formula & space group & system & experiment & theory & computed band gap Eg [eV] \\
\hline
beta-cristobalite SiO2 & Fd-3m, cubic & under an applied pressure of 3 GPa & SiO2 (phase not stated) at ambient pressure: band gap = 9.0 eV (indirect) & HSE06 hybrid DFT & 7.17 \\
LaYAl2O6 & P4/mmm & at 5 GPa & - & GGA-PBEsol & 2.96 \\
monoclinic Zn2CdMgO4 & Cm, monoclinic & - & - & GGA-PBE & 0.82 \\
orthorhombic BiGaNi6 & Pmm2, orthorhombic & biaxial ε∥ = +3%, (010) plane & - & GGA-PBE & 0.00 \\